First-principles data

Hf3S2Se3Te (space group P3m1, no. 156), +2.4% biaxial strain in the (0001) plane / PBE+D3(BJ) / density of electronic states g(E) within roughly 0.2 eV on either side of the Fermi level 0.131 states/eV per atom / strain energy 10.01 meV/atom / mean in-plane stress σ∥ (positive = tensile) 2.688 GPa
SnHfSe2Te2, 2D sheet / rSCAN / density of electronic states g(E) within roughly 0.2 eV on either side of the Fermi level 0.241 states/eV per atom